Simulation summary

Compound  System  Method  Remark  Result
the reaction W(CO)5* → W(CO)4* + CO* on Si-terminated tetragonal WSi2(112)  -  harmonic transition-state theory on r2SCAN+rVV10//rev-vdW-DF2  the same calculation in rev-vdW-DF2 missed its lab check on barriers  log10 of the rate constant of the forward reaction in s⁻¹ at 200 °C 5.0; log10 of the rate constant of the forward reaction in s⁻¹ at 300 °C 6.5; log10 of the rate constant of the forward reaction in s⁻¹ at 400 °C 7.5; base-10 logarithm of the per-site reverse rate constant in s⁻¹ at 300 °C and unit coverages 3.7
Si-terminated CoSi2(111): SiIOC(CH3)(CHC(CH3)(O))* -> SiOC(CH3)(CHC(CH3)(O))* + I*  -  harmonic transition-state theory on optB88-vdW//rev-vdW-DF2  the same calculation in rev-vdW-DF2 missed its lab check on barriers  log10 of the rate constant of the forward reaction in s⁻¹ at 200 °C 6.6; log10 of the rate constant of the forward reaction in s⁻¹ at 300 °C 7.7; log10 of the rate constant of the forward reaction in s⁻¹ at 400 °C 8.4; base-10 logarithm of the per-site reverse rate constant in s⁻¹ at 300 °C and unit coverages 7.3
reaction Al(hfac)(CH3)* → Al(CH3)* + hfac* on Rh(111)  hfac: hexafluoroacetylacetonate  harmonic transition-state theory on optB88-vdW//rev-vdW-DF2  the same calculation in rev-vdW-DF2 missed its lab check on barriers  log10 of the rate constant of the forward reaction in s⁻¹ at 200 °C 0.1; log10 of the rate constant of the forward reaction in s⁻¹ at 300 °C 2.5; log10 of the rate constant of the forward reaction in s⁻¹ at 400 °C 4.2; base-10 logarithm of the per-site reverse rate constant in s⁻¹ at 300 °C and unit coverages 11.9
the reaction CH3OH* + F* → CH3O* + HF* on Ir(211)  -  harmonic transition-state theory on rev-vdW-DF2  this method missed its lab check on barriers; the saddle is mainly another motion than the bond's breaking  log10(kf/s⁻¹) at 200 °C, per site at unit coverages 9.4; log10(kf/s⁻¹) at 300 °C, per site at unit coverages 9.7; log10(kf/s⁻¹) at 400 °C, per site at unit coverages 10.0; base-10 logarithm of the per-site reverse rate constant in s⁻¹ at 300 °C and unit coverages 9.3
dissociation of adsorbed CH3CH(CH3)OH into adsorbed CH3CH(CH3)O and H on the N/Ti-terminated TiN(100) surface  -  harmonic transition-state theory on optB88-vdW//rev-vdW-DF2  the same calculation in rev-vdW-DF2 missed its lab check on barriers  log10 of the rate constant of the forward reaction in s⁻¹ at 200 °C 9.9; log10 of the rate constant of the forward reaction in s⁻¹ at 300 °C 10.4; log10 of the rate constant of the forward reaction in s⁻¹ at 400 °C 10.7; base-10 logarithm of the per-site reverse rate constant in s⁻¹ at 300 °C and unit coverages 5.8; log10 of the reactive uptake coefficient per gas-surface collision at T = 300 °C 0.0
the reaction MoO(HCl)NCl* → MoONCl* + HCl* on Mo/N-terminated β-Mo2N(001)  -  harmonic transition-state theory on r2SCAN+rVV10//rev-vdW-DF2  the same calculation in rev-vdW-DF2 missed its lab check on barriers; a bond is so stretched that an adsorbate may be little more than its pieces  log10 of the rate constant of the forward reaction in s⁻¹ at 200 °C 8.4; log10 of the rate constant of the forward reaction in s⁻¹ at 300 °C 9.2; log10 of the rate constant of the forward reaction in s⁻¹ at 400 °C 9.7
reaction NH3* + O* → NH2* + OH* on Ni/Si-terminated NiSi(010) (axes b < a < c)  -  harmonic transition-state theory on r2SCAN+rVV10//rev-vdW-DF2  the same calculation in rev-vdW-DF2 missed its lab check on barriers  log10(kf/s⁻¹) at 200 °C, per site at unit coverages 6.4; log10(kf/s⁻¹) at 300 °C, per site at unit coverages 7.4; log10(kf/s⁻¹) at 400 °C, per site at unit coverages 8.1; base-10 logarithm of the per-site reverse rate constant in s⁻¹ at 300 °C and unit coverages 8.2
the reaction H2* + F* → HF* + H* on Ru(0001) precovered with 5.9 I per nm²  1.02 nm² cell  harmonic transition-state theory on rev-vdW-DF2  this method missed its lab check on clean surfaces' barriers; the barrier may be too high, as the path starts above the reactants' lowest state  log10(kf/s⁻¹) at 200 °C, per site at unit coverages 2.6; log10(kf/s⁻¹) at 300 °C, per site at unit coverages 4.2; log10(kf/s⁻¹) at 400 °C, per site at unit coverages 5.4; base-10 logarithm of the per-site reverse rate constant in s⁻¹ at 300 °C and unit coverages 6.9
reaction chd* → cyclo[CH2CHCHCHCHCH]* + H* on Si-terminated C49-TiSi2(021) (axes a < c < b)  chd: 1,3-cyclohexadiene  harmonic transition-state theory on rev-vdW-DF2  this method missed its lab check on barriers  log10 of the rate constant of the forward reaction in s⁻¹ at 200 °C 4.1; log10 of the rate constant of the forward reaction in s⁻¹ at 300 °C 5.8; log10 of the rate constant of the forward reaction in s⁻¹ at 400 °C 6.9; log10 of the reactive uptake coefficient per gas-surface collision at T = 300 °C -0.7
reaction Co(tmeda)Cl2* + H* → Co(tmeda)Cl* + HCl* on Al/Co-terminated CoAl(110)  tmeda: tetramethylethylenediamine  harmonic transition-state theory on optB88-vdW//rev-vdW-DF2  the same calculation in rev-vdW-DF2 missed its lab check on barriers; only an estimate, as no saddle converged  log10(kf/s⁻¹) at 200 °C, per site at unit coverages -0.6; log10(kf/s⁻¹) at 300 °C, per site at unit coverages 1.8; log10(kf/s⁻¹) at 400 °C, per site at unit coverages 3.5; base-10 logarithm of the per-site reverse rate constant in s⁻¹ at 300 °C and unit coverages 9.7
Ni(acac)2* + H* → Ni(acac)* + Hacac* on Ni(111)  Hacac: acetylacetone (enol), acac: acetylacetonate  harmonic transition-state theory on RPBE//rev-vdW-DF2  close to its periodic image, so may depend on the cell's size; the saddle is only one stage's, and another may be higher; DFT didn't follow the whole path  log10(kf/s⁻¹) at 200 °C, per site at unit coverages 7.3; log10(kf/s⁻¹) at 300 °C, per site at unit coverages 8.6; log10(kf/s⁻¹) at 400 °C, per site at unit coverages 9.5; base-10 logarithm of the per-site reverse rate constant in s⁻¹ at 300 °C and unit coverages 2.3
reaction SiHOH* → OH* + SiH* on Mo/Si-terminated tetragonal MoSi2(110)  -  harmonic transition-state theory on optB88-vdW//rev-vdW-DF2  the same calculation in rev-vdW-DF2 missed its lab check on barriers  log10 of the rate constant of the forward reaction in s⁻¹ at 200 °C 3.1; log10 of the rate constant of the forward reaction in s⁻¹ at 300 °C 4.8; log10 of the rate constant of the forward reaction in s⁻¹ at 400 °C 5.9; base-10 logarithm of the per-site reverse rate constant in s⁻¹ at 300 °C and unit coverages 6.2
dissociation of adsorbed CH3C(CH)NH2 into adsorbed CH3C(CH)NH and H on the Al/Ni-terminated NiAl(110) surface  -  harmonic transition-state theory on r2SCAN+rVV10//rev-vdW-DF2  the same calculation in rev-vdW-DF2 missed its lab check on barriers  log10 of the rate constant of the forward reaction in s⁻¹ at 200 °C 8.5; log10 of the rate constant of the forward reaction in s⁻¹ at 300 °C 9.4; log10 of the rate constant of the forward reaction in s⁻¹ at 400 °C 10.1; base-10 logarithm of the per-site reverse rate constant in s⁻¹ at 300 °C and unit coverages 4.0
the reaction AlH(EtCp)* → Al(EtCp)* + H* on Al-terminated RuAl(100)  -  harmonic transition-state theory on RPBE//rev-vdW-DF2  -  log10 of the rate constant of the forward reaction in s⁻¹ at 200 °C 8.5; log10 of the rate constant of the forward reaction in s⁻¹ at 300 °C 9.4; log10 of the rate constant of the forward reaction in s⁻¹ at 400 °C 10.1; base-10 logarithm of the per-site reverse rate constant in s⁻¹ at 300 °C and unit coverages 13.1
the reaction SiBrI* → SiI* + Br* on Si-terminated Mo3Si(110)  -  harmonic transition-state theory on RPBE//rev-vdW-DF2  -  log10 of the rate constant of the forward reaction in s⁻¹ at 200 °C 9.1; log10 of the rate constant of the forward reaction in s⁻¹ at 300 °C 9.7; log10 of the rate constant of the forward reaction in s⁻¹ at 400 °C 10.2; base-10 logarithm of the per-site reverse rate constant in s⁻¹ at 300 °C and unit coverages 9.0
the reaction Si(CH3)3(N(C(CH3)(NCH(CH3)2))(CH(CH3)2))* → iPr-amd* + Si(CH3)3* on Cu(111)  iPr-amd: N,N'-diisopropylacetamidinate  harmonic transition-state theory on r2SCAN+rVV10//rev-vdW-DF2  the same calculation in rev-vdW-DF2 missed its lab check on barriers; the surface itself rearranges  log10 of the rate constant of the forward reaction in s⁻¹ at 200 °C -5.3; log10 of the rate constant of the forward reaction in s⁻¹ at 300 °C -2.5; log10 of the rate constant of the forward reaction in s⁻¹ at 400 °C -0.5; base-10 logarithm of the per-site reverse rate constant in s⁻¹ at 300 °C and unit coverages -7.5; log10 of the reactive uptake coefficient per gas-surface collision at T = 300 °C -11.0